Computed values

Ca3P3N7 (P2/c), gap: G0W0, wavelength: 589, thickness: 500
functional: G0W0@r2SCAN
calculated G0W0 band gap to which the spectrum is shifted: 5.46 eV

Na<sub>3</sub>PSe<sub>4</sub> (sodium tetraselenophosphate) (P-42<sub>1</sub>c), gap: G0W0, wavelength: 365, thickness: 500
functional: G0W0@r2SCAN
calculated G0W0 band gap to which the spectrum is shifted: 2.98 eV

TaI<sub>2</sub>Cl<sub>2</sub> (Immm), gap: G0W0, wavelength: 450, thickness: 500
functional: G0W0@r2SCAN
calculated G0W0 band gap to which the spectrum is shifted: 2.31 eV